At the hybrid DFT (HSE06) level, Ti2AlC (R3m) (remark: doubtful: it includes the strain energy of another functional's geometry) shows a formation energy of -0.82 eV per atom.
According to TM, trigonal Y$_{2}$Pt$_{3}$PdAl$_{2}$ (P3m1) (remark: doubtful: it includes the strain energy of another functional's geometry) has a formation energy of -1.03 eV per atom.